Simulation summary

| compound | space group | system | method | workfunction [eV] |
|---|---|---|---|---|
| TiAl2 (10-10) surface | P6_3/mmc | d_slab = 13.2 Å | r2SCAN+rVV10 | 4.15 |